Calculated properties

We ran LDA on a 6-layer stack of MoS2 in AbA BcB CaC BcB AbA BcB stacking (sites lettered from the bottom, anions in capitals) (remark: not checked against measurements) and found that its calculated band gap is 0.76 eV.

We ran r²SCAN ΔSCF on r²SCAN+rVV10 geometries on a Sn atom (bonded to 4 N, and to O of the surface) of intact adsorbed Sn(NMe2)4 on hydroxylated (-111) surface of monoclinic HfO2 with 2.3 terminal and 2.3 bridging OH groups per nm² (adsorbate coverage of 0.76 per nm²) (remark: its lab check passed, but had no case like this; its calibration, in a metal, may not carry over; at best metastable, as a reacted form is lower) and found that its core-level Sn 3d5/2 binding energy (from the vacuum level of the adsorbate-free surface, calibrated to one measured line) is 491.24 eV.

When polar orthorhombic HfO2 (space group 29) with cation-site Mg at 6.25% and compensating O vacancies on 3.12% of the O sublattice (0% biaxial strain relative to the polar phase's (111) plane, lowest-energy orientation for this phase, one Hf30Mg2O62 SQS cell) is calculated with PBEsol (remark: not checked against measurements), the energy relative to the polar Pca21 film is 0.0 meV per formula unit.

When an In atom (bonded to 3 N, and to O of the surface) of intact adsorbed In(NMe2)3 on amorphous InGaZnO4 with 6.9 OH groups/nm² (adsorbate coverage of 0.86 per nm²) is calculated with PBEsol ΔSCF on r²SCAN+rVV10 geometries (remark: its lab check passed, but had no case like this; one small patch, and a learned potential made the glass; the surface is metastable, as it has a lower form; its calibration, in a metal, may not carry over), the core-level In 3d5/2 binding energy (from the vacuum level of the adsorbate-free surface, calibrated to one measured line) is 449.98 eV.

We ran r²SCAN on r²SCAN+rVV10 geometries on a free-standing (001) film of 6 cation layers cut from monoclinic (P21/c) HfO2 (2×1 cell, bare, doped with 1 La for Hf and 1 F for O per 53 Å² cell, dopants in the second cation layer) (remark: not checked against measurements; includes a lasting rearrangement of the host) and found that its solution energy (taking up hexagonal La2O3 and HF and giving off monoclinic HfO2 and H2O) is -0.386 eV per La and its change on doping in the vacuum-level step (face near the dopants minus far face) is 0.23 eV.

When a Cl_N center in sinoite (Si2ON2) (chemical potentials referenced to the elemental phases) is calculated with HSE06 (remark: not checked against measurements), the formation energy with Fermi level at valence band top (charge +2) is -0.03 eV.

When defect complex of an oxygen vacancy and an added hydrogen atom near the a-HfO2/a-Al2O3 heterointerface (at a depth of 5.0 Å in amorphous Al2O3 from interface 1) is calculated with HSE06 (remark: one site in one model; the passivant doesn't stay bonded at the defect), the net spin moment (charge state +2) is 1 μB, the length of the H atom's shortest bond, to O (charge state +2) is 0.961 Å, the intrinsic atomic orbital (IAO) charge of the H atom (charge state +2) is 0.36 e and the largest Hirshfeld spin of one atom, on Al (charge state +2) is 0.28 μB.

We ran PBEsol on the Ir adatom on fcc Ir(210) (ideal cut) (remark: not checked against measurements; this ideal face wouldn't be stable in equilibrium) and found that its formation energy (against the bulk) is -0.20 eV.

We ran DD-r²SCAN on Sn_Si-Zn_Si in diamond cubic Si (Fd-3m, #227) (M_tot = 1 μ_B at q = -1, M_tot = 0 μ_B at q = -2) (remark: from an extrapolated curve; such barriers missed their lab check, and real ones can be far lower) and found that its classical capture barrier from the configuration-coordinate curves (hole capture at charge -2) is 1.67 eV.

We ran r2SCAN on a Sb_Y center in bixbyite Y2O3 (6-coordinate Y site, mean Y–O bond length 2.28 Å, spin-only moments 0 μB (charge +2) and 1 μB (charge +1)) (remark: one charge is never the lowest (negative U)) and found that its mass-weighted displacement ΔQ between the charge states (+2/+1) is 1.97 amu^½ Å and its largest displacement of an atom between the charge states (+2/+1) is 0.22 Å.

We ran r2SCAN on an O vacancy with 2 N in place of 2 O beside it near the interface of amorphous SiO2 on amorphous InGaZnO4 (0.8 Å into the amorphous InGaZnO4 from interface 1) (remark: one site in one model; a metastable level in HSE06; involves a charge at which two N have bonded as N2 or its anion; includes a wider rearrangement of the stack; an unsure charge correction; its depth differs with its charge; the same calculation in HSE06 missed its lab check) and found that its transition level above valence band of amorphous InGaZnO4 (+2/+1) is 0.00 eV.

When a C atom (bonded to 3 H and C) of intact adsorbed EtSH on clean β-Si3N4(10-10) surface (adsorbate coverage of 0.76 per nm²) is calculated with PBEsol ΔSCF on r²SCAN+rVV10 geometries (remark: not checked against measurements), the core-level C 1s binding-energy shift (relative to C bonded to 3 H and C in gaseous EtSH) is 0.18 eV.